Crystal & Symmetry & Method & Remark & Formation energy from the elements [eV/atom] & expt. \\
\hline
Lu$_3$ScSe$_3$O$_4$ & Amm2 & PBEsol & - & -2.79 & - \\
AuP$_2$ & P2$_1$/c & r2SCAN & - & -0.06 & - \\
SrAu$_2$CuSn & I$\bar{4}$m2 & HSE06 & - & -0.44 & - \\
SrYGa & P4/nmm & r2SCAN & - & -0.45 & - \\
SrZrO$_3$ & P6$_3$/mmc & PBEsol & - & -3.26 & SrZrO3 (Pnma): formation enthalpy = -1778.2 kJ/mol (298 K) \\
CaZnCN & P4/nmm & PBEsol & - & -0.27 & - \\
Ga$_4$S$_4$TeSe & Imm2 & PET-OMAD-S+D3(BJ) (machine-learned potential) & - & -0.64 & - \\
Rh5Cd & P4/mmm & optB86b-vdW & doubtful: it includes the strain energy of another functional's geometry & 0.02 & - \\